First-principles data

Calculations on gaseous PdF(acac) (name: (acetylacetonato)fluoropalladium) with binary-encounter-Bethe (BEB) theory on G0W0 levels//ωB97X-D3(BJ) (remark: not checked against measurements) yield a total electron-impact ionization cross section Q_ion(70 eV) of 22.3 Å², a total electron-impact ionization cross section Q_ion(100 eV) of 22.4 Å², a total electron-impact ionization cross section Q_ion(200 eV) of 18.8 Å², a total electron-impact ionization cross section Q_ion(500 eV) of 11.6 Å² and a total electron-impact ionization cross section Q_ion(1000 eV) of 7.14 Å². With r2SCAN on HSE06 geometries, we obtain for the Al_{Si}–S_{O} pair in alpha-quartz O₂Si (charge +2, spin 1/2, about C1 symmetry) a spin population summed over all Al atoms of 0.00 electrons, a spin population summed over all O atoms of 0.29 electrons, a spin population summed over all S atoms of 0.71 electrons and a spin population summed over all Si atoms of 0.00 electrons. With DD-RSH-CAM, we obtain for an Auᵢ center in ordered Hf₀.₅Zr₀.₅O₂ in Cmmm, no. 65 (remark: a lower state may be missing; spin-orbit coupling matters here, and is left out; the carriers may be the host's own; less sure for a partly filled d or f shell; this method missed its lab check) a (3+/1+) defect level above the top of the valence band of 2.52 eV, a (3+/1+) defect level below the bottom of the conduction band of 4.00 eV, a (1+/1-) defect level above the top of the valence band of 4.69 eV and a (1+/1-) defect level below the bottom of the conduction band of 1.84 eV. Calculations on Mg and W co-doped wurtzite GaN (25% and 8.33% of cation sites, respectively) (stress-free, one quasi-random Ga32Mg12W4N48 cell, uniform polarization reversal through the layered hexagonal structure) with HSE06 on r2SCAN+rVV10 geometries (remark: not checked against measurements) yield a ferroelectric switching barrier of 267.6 meV per formula unit. With r2SCAN with a full core hole, we obtain for an O atom (of a hydroxyl; neighbours In at 2.18 Å (which has 6 O), Ga at 2.24 Å (6 O), In at 2.25 Å (6 O); H at 0.979 Å; 0.98 Å from the defect) at interstitial H (charge +1; as a hydroxyl; nearest metals Ga at 2.6 Å, In at 2.7 Å, In at 2.8 Å, In at 2.8 Å and Ga at 3.1 Å) in In-Ga-O in the amorphous phase (In:Ga at. ratio 2:1) (1 eV broadening, energy scale calibrated to ZnO's measured peak) (remark: such values missed their lab check; a learned potential made the glass) a photon energy at which the O K-edge absorption cross section first reaches 0.25 Mb of 533.56 eV, a centre of gravity of the oxygen K-edge X-ray absorption spectrum over 528–548 eV of 539.25 eV, an O K-edge NEXAFS peak position (1st of 2) of 536.6 eV and a photon energy of O K-edge absorption peak 2 of 2 of 539.5 eV. With scalar-relativistic r2SCAN, we obtain for an isolated Ta⁰–Pb⁰ atom pair (lowest electronic state found, spin-unrestricted) a ⟨S^2⟩ at 0.45 Å separation of 0.75, a ⟨S^2⟩ at 0.5 Å separation of 0.75, a ⟨S^2⟩ at 0.6 Å separation of 0.76, a ⟨S^2⟩ at 0.7 Å separation of 0.75, a ⟨S^2⟩ at 0.8 Å separation of 0.75 and a ⟨S^2⟩ at 0.9 Å separation of 0.75. With r2SCAN+rVV10//rev-vdW-DF2, we obtain for SiCl3 adsorbed on Si-terminated Mo3Si(110) precovered with 14.8 F per nm² (1.35 nm² cell) (remark: the same calculation in rev-vdW-DF2 missed its lab check on clean surfaces; the surface itself rearranges; the layer rearranges into a higher form than its reference, and a lower one may exist; the layer has a lower arrangement that the search missed; may include a further rebuilding of the surface) a formation energy referenced to gas-phase HCl, SiH₄ and H₂ of -2.79 eV and a coverage-induced change in adsorption energy from the clean surface (positive if weaker) of 0.96 eV. Calculations on an In atom (with a share of the trapped electrons; neighbours O at 2.09, 2.13, 2.16 and 2.63 Å; nearest metal Zn at 2.65 Å; 3.57 Å from the defect) at interstitial H (charge -1; as a hydroxyl; nearest metals Zn at 2.3 Å, Zn at 2.4 Å, Zn at 2.5 Å, Zn at 2.5 Å and Zn at 2.5 Å) in In-Zn-O in the amorphous phase (In:Zn at. ratio 1:3) with r2SCAN meta-GGA (remark: a learned potential made the glass; it may ionize in a larger cell; metals trap two of the electrons, and in HSE06 such forms are almost never as stable as charge +1) yield a gain ΔNs in sphere-integrated s-state occupation, referenced to the same atom in the defect-free system of 0.15.